DFT results

Calculations on a free-standing (100) film of 6 cation layers cut from polar orthorhombic (Pca21) Hf0.5Zr0.5O2 (polar axis c, Hf and Zr in alternate planes, 1×2 cell, bare, doped with 1 Ti for Hf per 51 Å² cell, dopants in the outermost cation layer at the face with the lower vacuum level before doping) with r2SCAN+rVV10 (remark: this method missed its lab check; the doped film is only metastable with the dopants in the middle) yield a segregation energy, E(Ti at this site) − E(Ti at film center) of -0.663 eV per Ti.
With r2SCAN+rVV10, we obtain for a substrate-free HfO2 film with a thickness of 6 cation layers, cut parallel to the (100) plane of the polar Pca21 crystal (polar axis c, 1×2 cell, bare, doped with 1 Ti for Hf per 51 Å² cell, dopants in the outermost cation layer) (remark: this method missed its lab check; the doped film is only metastable with the dopants in the middle) a segregation energy, E(Ti at this site) − E(Ti at film center) of -0.798 eV per Ti.